Simulation summary

hexagonal SrCaMg$_{4}$ (P6$_{3}$mc, no. 186), -4.5% biaxial strain in the (0001) plane by DFT (PBEsol) -> lattice parameter along the a axis 6.026 Å, c 10.47 Å, calculated density 2.269 g/cc, average nearest-neighbor distance 3.198 Å, shortest Mg–X distance (X in the first shell) 2.990 Å, maximum first-shell bond length around magnesium 3.160 Å
GeSn3O4 (P4mm), on the lattice of CdSn3O4 by DFT-LDA -> electron effective mass m* 0.29 m_0
MgZnTe2 (P-4m2) by PET-OMAD-S (machine-learned potential) -> average volume per atom 31 A^3/atom
monoclinic TaW$_{7}$ (P2/m, no. 10) by GFN1-xTB (tight binding) -> average volume per atom 17 A^3/atom
SiSn (Imm2), -1.2% biaxial strain in the (001) plane by rVV10 -> calculated band-gap energy 0.0 eV
trigonal In$_{2}$AuSn (P3m1, no. 156), on the lattice of In2CuSn by DFT (PBE) (remark: doubtful) -> Fermi-surface average of v$_{F}$ 9.722 10⁵ m/s
trigonal MgZn$_{3}$Se$_{4}$ (P3m1, no. 156) by WC -> calculated band-gap energy 1.4 eV
tetragonal LuNi$_{4}$P$_{2}$ (P4$_{2}$/mnm, no. 136), -0.75% biaxial strain in the (100) plane by r2SCAN meta-GGA -> DOS within ~0.4 eV of E$_{F}$ 0.652 states/eV per atom, strain energy E$_{s}$ 1.276 meV per atom, mean in-plane stress σ$_{∥}$ (positive = tensile) -2.185 GPa
Sc2Al3In3O12 (R3) by DFT (PBE) -> calculated minimum direct band gap 3.226 eV
rhombohedral Sc$_{2}$O$_{3}$ (R-3c, no. 167), at 6 GPa by DFT (PBEsol) (remark: doubtful) -> orientationally averaged effective hole mass (harmonic average) 1.309 m_0
cubic CrAl$_{3}$ (Pm-3m, no. 221), on the lattice of CrIr3 by DFT (PBE) -> calculated band-gap energy 0.0 eV
tetragonal BaHI (P4/nmm, no. 129), +2.25% shear strain between [100] and [001] by PET-OMAD-S+D3(BJ) (machine-learned potential) -> strain energy E$_{s}$ 0.829 meV per atom, τ 0.456 GPa
orthorhombic FePI (Pmn2$_{1}$, no. 31) by GW (G₀W₀@PBEsol) -> calculated minimum direct band gap 0.438 eV
tetragonal NaLaTi$_{2}$O$_{6}$ (P4/mmm, no. 123) by MACE-MPA-0+D3(BJ) (machine-learned potential) -> stiffness matrix element C44 85.99 GPa, Hill-averaged Poisson ratio 0.285, longitudinal acoustic velocity (polycrystalline average) 8.088 km/s, shear sound speed (polycrystalline) 4.432 km/s, Debye temperature from elastic constants 647.3 K
rhombohedral Ni$_{2}$Cu$_{5}$ (R-3m, no. 166), +1.2% biaxial strain in the (0001) plane by DFT-LDA -> DOS within ~0.2 eV of E$_{F}$ 0.534 states/eV per atom, strain energy E$_{s}$ 3.512 meV per atom, mean in-plane stress σ$_{∥}$ (positive = tensile) 4.358 GPa
1T-TaS$_{2}$ (P-3m1, no. 164) by DFT-LDA (remark: doubtful: it includes the strain energy of another functional's geometry) -> formation energy from the elements -1.2 eV atom⁻¹ [experimental value: TaS2 (hexagonal): formation enthalpy -354 kJ/mol (298 K)]
ordered Ba0.5Sr0.5HfO3 (Fm-3m), ε_biax = -0.8% in the (110) plane by DFT (PBEsol) -> calculated band-gap energy 3.6 eV
Ca2V2CrO8 (C2/m) by PBE+U -> formation energy from the elements -2.8 eV atom⁻¹
orthorhombic PdFe$_{3}$ (Cmmm, no. 65) by LAK -> DOS within ~0.2 eV of E$_{F}$ 0.725 states/eV per atom, Fermi-surface average of v$_{F}$ 3.575 10⁵ m/s, DOS spin polarization near E$_{F}$ -65.65 %, largest atomic spin magnetic moment 3.017 μ_B
MnNiO2 (C2/m), on the lattice of FeNiO2 by DFT (PBEsol) -> average nearest-neighbor distance 2.065 Å, mean distance d$_{avg}$ of the 6 nearest atoms from the Mn site 2.090 Å
VWS4 (P-6m2) by WC -> DOS within ~0.2 eV of E$_{F}$ 0.380 states/eV per atom, DOS spin polarization near E$_{F}$ -28.18 %, largest atomic spin magnetic moment 0.550 μ_B
cubic KEuHfNbO$_{6}$ (F-43m, no. 216) by PET-OMat-S (machine-learned potential) -> lowest optical phonon frequency at Γ (imaginary shown as negative) -127.7 cm^-1
WRh (P4/mmm) by PET-MAD-S 1.6 (machine-learned potential) -> stiffness matrix element C44 149.7 GPa, Hill-averaged Poisson ratio 0.314, longitudinal acoustic velocity (polycrystalline average) 5.190 km/s, shear sound speed (polycrystalline) 2.703 km/s, Debye temperature from elastic constants 368.2 K
Bi2FeAlO6 (R3), -0.75% biaxial strain in the (0001) plane by DFT (PBE) -> largest atomic spin magnetic moment 3.958 μ_B, strain energy E$_{s}$ 1.576 meV per atom, mean in-plane stress σ$_{∥}$ (positive = tensile) -2.444 GPa